DFT results

PET-OMat-S (machine-learned potential) gives neutral phosphorus on the gallium site (4-fold site) in Ga2Al4N3P3 in Cm, No. 8 (24-atom supercell, referenced to the pure elements) a defect formation energy of 1.92 eV.

MACE-MPA-0+D3(BJ) (machine-learned potential) predicts that a neutral phosphorus vacancy in Al2NP in R3m, No. 160 (52-atom supercell, referenced to the pure elements) has a defect formation energy of 1.68 eV.

AM05 predicts that a neutral bismuth vacancy (site 2 of 3) in Ba5Bi3O in Fmmm, No. 69 (36-atom supercell, referenced to the pure elements) (remark: doubtful: it includes the strain energy of another functional's geometry) has a defect formation energy of 1.72 eV.

SOGGA predicts that a neutral In-on-Mg antisite in Mg3Rh2NiIn3 in P-62m (27-atom cell, from the pure elements) (remark: doubtful: it includes the strain energy of another functional's geometry) has a defect formation energy of 0.09 eV.

DFT (PBEsol) gives neutral nitrogen at an interstitial site in Hf3Co2Zn3 in P31m, No. 157 (24-atom supercell, referenced to the pure elements) a defect formation energy of -0.76 eV.

HSE06 hybrid DFT predicts that a neutral copper vacancy (site 1 of 2) in AuCu3 in I4/mmm, No. 139 (copper-rich, 32 atoms/cell) (remark: doubtful: it includes the strain energy of another functional's geometry) has a defect formation energy of 0.85 eV.

mBEEF gives a neutral Zr vacancy (site 3 of 3) in Zr3TiAs4 in P3m1 (32-atom cell, from the pure elements) (remark: doubtful: it includes the strain energy of another functional's geometry) a defect formation energy of 3.01 eV.

BLYP gives neutral niobium on the molybdenum site in Hf2NbMo3 in R-3m, No. 166 (24-atom supercell, referenced to the pure elements) (remark: doubtful: it includes the strain energy of another functional's geometry) a defect formation energy of 0.42 eV.

PET-OMAD-S (machine-learned potential) gives a neutral vanadium vacancy in Hf2NbVN4 in Cm, No. 8 (32-atom supercell, referenced to the pure elements) a defect formation energy of 0.79 eV.

SOGGA predicts that a neutral Se vacancy (next to 3 Sn) in TaSn3S4Se4 in P2/m (24-atom cell, from the pure elements) (remark: doubtful: it includes the strain energy of another functional's geometry) has a defect formation energy of 1.60 eV.

MACE-MPA-0 (machine-learned potential) predicts that a neutral indium vacancy in ScInTe2 in R3m, No. 160 (28-atom supercell, referenced to the pure elements) has a defect formation energy of 0.09 eV.

HSE06 hybrid DFT predicts that neutral phosphorus on the mercury site in Sr2HgPBi in P21/m, No. 11 (30-atom supercell, referenced to the pure elements) (remark: doubtful: it includes the strain energy of another functional's geometry) has a defect formation energy of 0.97 eV.

DFT (PBEsol) gives a neutral Ni-on-Au antisite in Ni3AuC in Pm-3m (35-atom cell, from the pure elements) a defect formation energy of 0.43 eV.

r2SCAN meta-GGA gives a neutral nickel vacancy in Sc3Pd2Ni in P4/mmm, No. 123 (24-atom supercell, referenced to the pure elements) a defect formation energy of 1.42 eV.

HSE06 hybrid DFT predicts that a neutral Al vacancy (site 2 of 2) in Ir5GaAl4 in P4/mmm (40-atom cell, from the pure elements) (remark: doubtful: it includes the strain energy of another functional's geometry) has a defect formation energy of 1.78 eV.

r2SCAN+SOC gives neutral aluminum on the gold site (5-fold site) in Ca2Au3Zn4Al in P-4m2, No. 115 (30-atom supercell, referenced to the pure elements) (remark: doubtful: it includes the strain energy of another functional's geometry) a defect formation energy of 1.15 eV.

r2SCAN meta-GGA gives a neutral nitrogen vacancy (site 1 of 2) in CaLaN4 in C2, No. 5 (24-atom supercell, referenced to the pure elements) a defect formation energy of 0.10 eV.

vdW-DF-cx gives a neutral Mg-on-Au antisite in Mg3Pt2Au in P4/mmm (54-atom cell, from the pure elements) (remark: doubtful: it includes the strain energy of another functional's geometry) a defect formation energy of 0.98 eV.

DFT (PBEsol) predicts that a neutral tungsten vacancy (site 3 of 6) in ZrTaW14 in Cmmm, No. 65 (32-atom supercell, referenced to the pure elements) has a defect formation energy of 3.35 eV.

r2SCAN+D4+SOC gives a neutral gallium vacancy (site 2 of 4) in Ga4N3As in Pm, No. 6 (32-atom supercell, referenced to the pure elements) (remark: doubtful: it includes the strain energy of another functional's geometry) a defect formation energy of 2.87 eV.

r2SCAN meta-GGA gives neutral oxygen at an interstitial site in Ta2Rh3 in Fdd2, No. 43 (rhodium-rich, 30 atoms/cell) a defect formation energy of -1.70 eV.

r2SCAN meta-GGA gives a neutral copper vacancy in MgYNiCu in F-43m, No. 216 (32-atom supercell, referenced to the pure elements) a defect formation energy of 0.26 eV.

DFT (PBEsol) predicts that a neutral magnesium vacancy in MgAuCu2 in P4/mmm, No. 123 (32-atom supercell, referenced to the pure elements) has a defect formation energy of 1.74 eV.

DFT (PBEsol) gives neutral molybdenum on the tungsten site in NbWMo2 in P4/mmm, No. 123 (32-atom supercell, referenced to the pure elements) a defect formation energy of 0.06 eV.

HSE06 hybrid DFT gives a neutral oxygen vacancy (next to 1 Cu) in Ba2CuO4 in I4/mmm, No. 139 (35-atom supercell, referenced to the pure elements) (remark: doubtful: it includes the strain energy of another functional's geometry) a defect formation energy of -0.15 eV.

SevenNet-0 (machine-learned potential) gives a neutral Ca-on-Al antisite in CaMg8Al4 in C2/m (26-atom cell, from the pure elements) a defect formation energy of 0.69 eV.

DFT (PBEsol) predicts that a neutral cesium vacancy (9-fold site) in Cs3IrF6 in C2/m, No. 12 (30-atom supercell, referenced to the pure elements) has a defect formation energy of 2.44 eV.

PET-OMat-S (machine-learned potential) predicts that a neutral aluminum vacancy in Hf4ZnAlN2 in P-6m2, No. 187 (32-atom supercell, referenced to the pure elements) has a defect formation energy of 2.81 eV.

OFR2 predicts that a neutral Hf vacancy (15-fold site) in Hf5AlSn2 in C2/c (32-atom cell, from the pure elements) (remark: doubtful: it includes the strain energy of another functional's geometry) has a defect formation energy of 2.62 eV.

WC predicts that a neutral calcium vacancy in CaCu2Zn3 in P6/mmm, No. 191 (36-atom supercell, referenced to the pure elements) (remark: doubtful: it includes the strain energy of another functional's geometry) has a defect formation energy of 3.82 eV.

TPSS predicts that a neutral Ga-on-Al antisite in MgGaAlSe3Te in P1 (35-atom cell, from the pure elements) (remark: doubtful: it includes the strain energy of another functional's geometry) has a defect formation energy of 0.63 eV.

r2SCAN+rVV10 predicts that neutral hafnium on the magnesium site in MgHfNi4 in F-43m, No. 216 (24-atom supercell, referenced to the pure elements) has a defect formation energy of -0.51 eV.